First-principles data

Q: What does r2SCAN+SOC give for N_i^0 in N2 W1 Zr1 in P-6m2, No. 187 (32-atom cell)?
A: The density of electronic states g(E) within roughly 0.4 eV on either side of the Fermi level is 0.344 states/eV per atom.

Q: What does GGA-PBEsol give for MoNiB2 in P21/m?
A: The density of electronic states g(E) within roughly 0.4 eV on either side of the Fermi level is 0.306 states/eV per atom.